Simulation summary

interstitially dissolved C at the 61.9° Σ17 asymmetric boundary between (1 -5 5) and (-7 -1 1) grain faces in bcc Mo, site 34 of 64, sorted from most to least stable with an ML potential, 0.71 solute atoms nm⁻² by DFT-PBEsol (remark: not checked against measurements; may depend on the cell's size) → impurity segregation energy from the most stable site in the molybdenum bulk (negative if the impurity is bound) -0.65 eV